DFT results

PtSeS (P3m1, No. 156); r²SCAN+D4; κ_L along a at room temperature (BTE, r2SCAN): 85.78 W/mK; lattice thermal cond. κ_latt ∥ b (T = 300 K, r2SCAN, Boltzmann eq.): 85.78 W/mK; lattice thermal conductivity along the c axis at room temperature (BTE, r2SCAN): 3.47 W/mK; r2SCAN BTE 4ph share of heat-carrying phonon scattering at room temperature: 3.8 %; κ-weighted median phonon MFP (r2SCAN, BTE, 300 K): 156.2 nm; isotropic average of the lattice thermal conductivity tensor at room temperature without isotopic disorder (phonon Boltzmann equation, r2SCAN meta-GGA): 61.23 W/mK
ziesite (copper pyrovanadate), temperature: 300; Boltzmann equation in the hybrid HSE06 (remark: without scattering by spins); average κ_L at room temperature (HSE06, BTE): 2.05 W/mK; smallest principal value of the HSE06 BTE lattice thermal conductivity tensor at room temperature: 1.09 W/mK; lattice thermal conductivity anisotropy ratio κ_max/κ_min at room temperature (BTE, HSE06): 2.57
Mn2FeAl3 (C2/m, No. 12); r2SCAN; V/N: 13.6 Å³ per atom
TaV2N3 (C2/m), double counting: following, bands: r2scan, kelvin: 600, wavelength: 633; r²SCAN+DMFT at 600 K with no U on the anions (remark: as a metal, which may be false); E_g from paramagnetic DMFT optics: 0.0 eV; reflectivity at 633 nm (DMFT): 55 %; α_DMFT(λ = 633 nm): 63.5 per μm; ratio of DMFT to DFT optical spectral weight up to 0.5 eV: 56 %; fraction of incident solar energy absorbed by the flat metal surface in DMFT: 41 %; visible light transmittance of a 10 nm film (DMFT): 31.6 %
holmium orthoferrite (HoFeO3) (Pnma, No. 62); r²SCAN+U with the gap of HSE06, with independent particles; optical constant k of the film at 193 nm: 0.79; optical constant n of the film at a wavelength of 193 nm: 1.89
Sc3Ir3Ge2B (P-62m, No. 189); r2SCAN; logarithmic average phonon frequency ω_log in r2SCAN: 14.4 meV; λ_L (clean limit, r2SCAN): 49 nm; intrinsic coherence length ξ_0 from r²SCAN: 471 nm; relative width of the superconducting gap distribution on the Fermi surface (r2SCAN functional): 51 %; r2SCAN-calculated λ × mean-squared phonon energy: 250 meV²
CaY2O4 (Fd-3m, No. 227); HSE06; computed minimum direct band gap: 5.93 eV; computed E_g^SOC: 5.81 eV
Zr2CdTl (P4/mmm, No. 123); r2SCAN; density ρ: 9.47 g/cm^3; decomposition energy ΔE_d (compound minus competing phases): 3 meV atom⁻¹; cohesion energy: 3.81 eV atom⁻¹; density of states at the Fermi level: 0.74 per eV per atom